Q: What does r2SCAN meta-GGA give for a sheet of TiMoSe4?
A: The a-axis lattice constant is 3.377 Å, the unit-cell edge length b is 5.945 Å and the thickness excluding van der Waals radii is 3.283 Å.

Q: What does r2SCAN meta-GGA give for Hg2SeTe in P3m1?
A: The a-axis lattice constant is 4.516 Å, the cell length c is 7.398 Å, the mass per unit volume is 7.724 g/cc, the mean nearest-neighbour distance is 2.726 Å and the mean bond length at the Hg site for 4-fold coordination is 2.770 Å.